Simulation summary

Within HSE06, a neutral Si antisite on the Ge site (site 1 of 3) in ordered Ge0.625Si0.375 in P-4m2 (cell size N_atoms = 32) is found to have a calculated widest gap near the Fermi level of 0.988 eV and a calculated gap between filled and empty levels of 0.988 eV.
Within MN15, a neutral Ar interstitial in CsMg2Zn2As3 in P-4m2 (32-atom cell) is found to have a calculated widest gap near the Fermi level of 2.726 eV and a calculated gap between filled and empty levels of 2.726 eV.
A substitutional Si impurity at the B site in BaBF5 in Pmn21 (1/4 substitution) was studied in GW (G₀W₀@r²SCAN) (remark: doubtful), where its calculated widest gap near the Fermi level equals 5.341 eV.
Within r2SCAN, Ti substituting for V (4-fold site) in K3V5O14 in P31m (1 in 10) is found to have a calculated widest gap near the Fermi level of 1.907 eV and a calculated gap between filled and empty levels of 0.000 eV.
A neutral P antisite on the Sb site (site 2 of 3) in ordered InP0.625Sb0.375 in Pm (cell size N_atoms = 32) was studied in revPBE0+SOC, where its calculated widest gap near the Fermi level equals 0.711 eV and its calculated gap between filled and empty levels equals 0.711 eV.
Within HSE06, a substitutional As impurity at the S site (site 2 of 4) in tin bismuth sulfide SnBi4S7 in P-3m1 (1/21 substitution) is found to have a calculated widest gap near the Fermi level of 0.342 eV, a calculated gap between filled and empty levels of 0.342 eV, a net spin moment of the cell of 1 μB and a largest spin moment on one atom of 0.197 μB.
Within r²SCAN+D3(BJ), ordered Mg0.4Cd0.6Se0.4Te0.6 in Imm2 is found to have a calculated widest gap near the Fermi level of 1.547 eV and a calculated gap between filled and empty levels of 1.547 eV.
A substitutional Ca impurity at the Mg site in MgCN2 in R-3m (1/16 substitution) was studied in LC-ωPBE, where its calculated widest gap near the Fermi level equals 10.50 eV and its calculated gap between filled and empty levels equals 10.50 eV.
A neutral Cs vacancy in CsH2N in P1 (cell size N_atoms = 52) was studied in r2SCAN, where its calculated widest gap near the Fermi level equals 2.328 eV and its calculated gap between filled and empty levels equals 0.000 eV.
the hafnium iron germanide HfFe2Ge in Fm-3m was studied in r²SCAN0, where its calculated widest gap near the Fermi level equals 2.807 eV and its calculated gap between filled and empty levels equals 2.807 eV.
Within HSE06, Mg2C in Fm-3m is found to have a calculated widest gap near the Fermi level of 1.402 eV and a calculated gap between filled and empty levels of 1.402 eV.
Within HSE06, a substitutional Ir impurity at the Nb site in barium lanthanum niobium oxide Ba2LaNbO6 in C2/m (1/4 substitution) is found to have a calculated widest gap near the Fermi level of 1.705 eV, a calculated gap between filled and empty levels of 1.705 eV and a net spin moment of the cell of 2 μB.